Calculated properties

Al8Te4Se3S [P3m1] was studied in r²SCAN+D3(BJ), where its me* equals 0.58 m_0.
Within PBE+D3(BJ), W3MoSe4Te4 [Pmm2] is found to have a me* of 0.57 m_0.